[r²SCAN+rVV10] C20H14O10Zn (P-1): stiffness matrix element C11 = 40.3 GPa, stiffness matrix element C12 = 15.2 GPa, stiffness matrix element C13 = 18.2 GPa, stiffness matrix element C22 = 34.5 GPa, stiffness matrix element C23 = 6.5 GPa, stiffness matrix element C33 = 76.7 GPa
[r²SCAN] BiO9Sb3 (P21/m): B_0 = 141 GPa
[r²SCAN+U] La3NiAl2O9 (lanthanum nickel aluminum oxide) (P321): B_0 = 190 GPa
[r²SCAN] PdZr6N4 (palladium zirconium nitride) (Cmcm): ρλ product along the least favorable axis = 31.7 ×10⁻¹⁶ Ω m²
[r²SCAN] Gd3AgO6 (P-1): enthalpy of formation = -2.86 eV atom⁻¹
[r²SCAN+rVV10] RbTlSnTe2 (C2/m): calculated E_gap = 0.18 eV
[r²SCAN] Mg-Pd-Sn compound Mg3Pd4Sn2 (P-3m1), 119Sn Mössbauer spectroscopy: isomer shift at Sn nuclei (CaSnO3 or SnO2 standard) = 1.56 mm/s, QS(Sn) = -0.21 mm/s, electric field gradient V_zz at Sn = 2.50 ×10²¹ V/m², asymmetry parameter of the electric field gradient at Sn = 0.00
[r²SCAN] Ni-Cu-Ga compound Ni5CuGa6 (Cmmm): wavelength at the reflectance minimum = 710 nm, reflectance at the dip = 38 %
[r²SCAN+U] LaMn2CmO6 (Pmc21): calculated E_gap = 0.13 eV
[r²SCAN+rVV10] Ba3S2Se5Th (Imm2): electron effective mass along the a axis = 0.45 m0, c-axis electron effective mass = 0.87 m0, conduction-band effective mass along b = 1.7 m0
[r²SCAN] Y-Ni-Ga compound YNi2Ga5 (Immm): lightness in the CIE L*a*b* color space = 80, CIELAB a* = -1, CIE 1976 b* coordinate = 2, C* value in CIELAB color space = 3
[r²SCAN] SrNpO4 (strontium neptunium oxide) (C2/m): local magnetic moment on Np = 0.97 Bohr magnetons
[r²SCAN] Au-Al-Sn compound Au2Al2Sn (I4/mmm): unscreened Drude plasma frequency ħω_p = 8.10 eV, minimum Drude plasma frequency over polarization directions = 6.88 eV, position of the lowest plasmon resonance = 12.98 eV, plasmonic figure of merit −ε′/ε″ at 633 nm = 0.88, total solar absorptance of an opaque surface = 23 %, luminous transmittance of a 10 nm thick film = 17 %
[r²SCAN+U] AcNp2O8 (Cm): net magnetization = 0.066 T
[r²SCAN] MnRhP (Pnma): electric field gradient V_zz at P = 1.70 ×10²¹ V/m², asymmetry parameter of the electric field gradient at P = 0.66
[r²SCAN+U] Sr6FeIr2O12 (strontium iron iridium oxide) (C2/m): stiffness matrix element C46 = 0.0 GPa